| Compound | Symmetry | System | Theory | Remark | Top optical phonon [cm-1] |
|---|---|---|---|---|---|
| BaAu2O4 | I41/a | +2.4% uniaxial strain along [001], other dimensions held | PBEsol | without LO-TO splitting | 596 |
| CaTiPt₂In | I4̄m2, no. 119 | - | HISS | without LO-TO splitting | 233 |
| CsSrH₂F | P4/mmm, no. 123 | - | LDA | without LO-TO splitting | 1143 |
| ZnPbPAs | R3m, no. 160 | - | LDA | without LO-TO splitting | 307 |
| Ti2RhPtPb2 | P-6m2 | - | PBEsol | without LO-TO splitting | 216 |
| TiZn₂Si | P4/mmm, no. 123 | - | r²SCAN | without LO-TO splitting | 338 |
| CaMgPCl | R3̄m, no. 166 | - | r²SCAN+D3(BJ) | without LO-TO splitting | 356 |
| ZrTi2AgN | P4/mmm | -1% uniaxial strain along [110] | PBEsol | without LO-TO splitting | 645 |
| chalcopyrite AgInS2 | I-42d | - | SevenNet-0 (machine-learned potential) | without LO-TO splitting | 292 |
| HZnOF | Pnma | - | PBEsol | without LO-TO splitting | 3420 |
| Mg4Sc4ZnNi | Cmmm | - | r²SCAN | without LO-TO splitting | 269 |
| Sc₃In₂GaN₆ | P3m1, no. 156 | - | PBEsol | without LO-TO splitting | 663 |